When the gas-phase dissociation NbF4(NHMe)⁺ → NbF4 + NHMe⁺ (rearranged) is calculated with ωB97M-V//ωB97X-D3(BJ) (remark: not checked against measurements; the ion is at best metastable), the dissociation energy at 0 K is -0.08 eV.

When a Ga dangling bond back-bonded to three N atoms near the interface of Si₃N₄ on the polar faces of GaN (0.6 Å into the GaN from interface 1, the Ga face, (0001), of GaN against Si3N4, total charge 0, reaction: Ga-H + H′2 → Ga-H′ + HH′) is calculated with r2SCAN+rVV10 (remark: one path at one site in one model; the H2 is bound to the site; the end is hardly a minimum; not checked against measurements), the energy of the final state relative to the neutral passivated site alone and H2 in the gas is 1.42 eV.

We ran r2SCAN+rVV10 on a Hf atom (in C10H18HfNO; bonded to O, N and 5 C, and to O of the surface) of the adsorbed product of the step O-Hf(C5H5)(NMe2)2* + iPrOH → O-Hf(C5H5)(NMe2)(OiPr)* + HNMe2 (earlier: HfCp(NMe2)3 binds at O-H and loses NMe2 as HNMe2) on α-cristobalite SiO2(101) with 4.9 single silanols per nm² (coverage 0.61 per nm²) (remark: the product may have lower forms) and found that its bond length Hf-O is 1.95 Å, its bond length Hf-N is 2.03 Å, its shortest bond length Hf-C is 2.49 Å, its longest bond length Hf-C is 2.55 Å, its bond length Hf-O (to the surface) is 1.96 Å and its height above the adsorbate-free surface's top heavy atom is 1.6 Å.

When the reaction of adsorbed H₂O with adsorbed O to form 2 adsorbed OH on the N/Ti-terminated (100) surface of TiN is calculated with harmonic transition-state theory on rev-vdW-DF2 (remark: this method missed its lab check on barriers), the log10 of the backward rate constant in s⁻¹ (300 °C, per site at unit coverages) is 6.7.

We ran detailed balance with unit sticking on rev-vdW-DF2 on CpH on the Si/Ti-terminated Ti₅Si₃(0001) surface (remark: this method missed its lab check on binding energies; the program warned about an electronic state) and found that its log10 of the desorption rate constant in s⁻¹ (200 °C) is -5.9, its log10 of the desorption rate constant in s⁻¹ (300 °C) is -1.8 and its log10 of the desorption rate constant in s⁻¹ (400 °C) is 1.1.

We ran ωB97M-V//ωB97X-D3(BJ) on gaseous AlBr3(py) (name: tribromo(pyridine)aluminium) and found that its Br 4p share of the orbital emptied by vertical ionization is 100 % and its root-mean-square radius of the orbital emptied by vertical ionization is 2.5 Å.

We ran optB88-vdW//rev-vdW-DF2 on W(CH₃)₆(ads) → W(CH₂)(CH₃)₅(ads) + H(ads) on Si-terminated tetragonal WSi₂(112) (remark: the same calculation in rev-vdW-DF2 missed its lab check; only an estimate, as no saddle converged) and found that its activation barrier from the adsorbed reactant is 0.73 eV and its energy of the transition state relative to the gas-phase reactant is 0.00 eV.

We ran PBE0-D3(BJ)//ωB97X-D3(BJ) on the gas-phase dissociation Al(SiH3)Cl → Al(SiH3) + Cl (remark: not checked against measurements) and found that its bond dissociation energy at 0 K is 3.91 eV.

When HMe-amd adsorbed on Ni(111) (HMe-amd: N,N'-dimethylacetamidine) is calculated with detailed balance with unit sticking on rev-vdW-DF2 (remark: this method missed its lab check on binding energies), the log10 of the desorption rate constant in s⁻¹ (200 °C) is 3.2, the log10 of the desorption rate constant in s⁻¹ (300 °C) is 6.1 and the log10 of the desorption rate constant in s⁻¹ (400 °C) is 8.1.

When the magnesium-tin pair (Mg(Zn)–Sn(In)) in InGaZnO₄ in P2/m (Ga and Zn ordered in rows, charge +1, on the In site with 6 O at 2.17 to 2.23 Å, atom: O with 1 Mg at 2.03 Å, 1 Sn at 2.08 Å and 2 In at 2.21 to 2.22 Å, 2.0 Å from the defect) is calculated with r²SCAN, the Bader charge of O (ground state) is -1.34 e and the change in the Bader charge of O (from the perfect crystal) is -0.06 e.

When a gold-on-carbon substitution (Au(C)) in 4H-SiC in P6₃mc (lattice site of multiplicity 2 and Wyckoff letter b, bonded to 4 Si, bond lengths averaging 1.88 Å) is calculated with r²SCAN (remark: this charge state isn't settled), the Bader charge of the Au atom (defect charge +1) is -1.78 e and the Bader charge of the Au atom (defect charge -1) is -2.33 e.

We ran ωB97M-V//PBE0-D3(BJ) on the gas-phase reaction NiHI → Ni + HI (remark: not checked against measurements; the saddle lies below the separated products) and found that its activation enthalpy at 298 K (one step) is 167.8 kJ/mol, its Gibbs energy of activation at 298 K and 1 bar (one step) is 170 kJ/mol, its Gibbs energy of activation at 500 K and 1 bar (one step) is 172 kJ/mol and its Gibbs energy of activation at 700 K and 1 bar (one step) is 174 kJ/mol.

We ran PBEsol ΔSCF on r2SCAN+rVV10 geometries on a surface Cu atom (bonded to 9 Cu, and to S of the adsorbate; 0.1 Å above the adsorbate-free surface's top heavy atom; one of 3 alike) beside reacted COS (split into CO (on Cu) and S (on Cu)) on bare Cu(111) (coverage 1.14 per nm²) (remark: its lab check passed, but had no case like this; other products may be lower) and found that its core-level Cu 2p3/2 binding energy (from the Fermi level, calibrated to one measured line) is 932.75 eV and its core-level Cu 2p3/2 binding-energy shift (relative to the substrate's own line) is -0.06 eV.

When an arsenic-on-oxygen substitution (As(O)) in alpha-Al₂O₃ in R-3c (As relaxed into a vacancy–As_i-like complex with q = +5, phonon–electron scattering omitted, directional avg.) is calculated with PBEsol (partly with r2SCAN force constants) + T-matrix and Boltzmann transport (remark: the same calculation in r2SCAN missed its lab check on dopants that give free carriers; the defect's scattering is probably a little low; rough, as an atom is too loosely held to be harmonic), the lattice thermal conductivity at 300 K (1e17 defects/cm³) is 36.4 W/(m K), the lattice thermal conductivity at 300 K (1e18 defects/cm³) is 35.9 W/(m K), the lattice thermal conductivity at 300 K (1e19 defects/cm³) is 32.1 W/(m K) and the lattice thermal conductivity at 300 K (1e20 defects/cm³) is 18.9 W/(m K).

When the reaction MoI* + H* → Mo* + HI* on Mo(321) is calculated with RPBE//rev-vdW-DF2 (remark: this method puts whole depositions too far uphill), the reaction energy (each species adsorbed separately) is 2.59 eV.

We ran LDA on (Zn, Ta)-codoped GaN in the rocksalt structure (4.17% and 2.08% of cation sites, respectively) (zero pressure, one Ga₄₅Zn₂TaN₄₈ SQS) (remark: the same calculation in r2SCAN+rVV10 missed its lab check) and found that its energy relative to the wurtzite phase is 819.5 meV per formula unit.